Computed values

Calculations on SrInSn [P6₃/mmc, hexagonal] with r2SCAN yield a bulk modulus of 38 GPa.
Calculations on BaSnN₂ [I-42d, tetragonal] with r2SCAN yield a bulk modulus of 88 GPa.
Calculations on BiTa₃(PO₄)₆ [R3, rhombohedral] with r2SCAN yield a bulk modulus of 58 GPa.
With r2SCAN+rVV10, we obtain for InGeSe₃ [P-31m, trigonal] a bulk modulus of 32 GPa.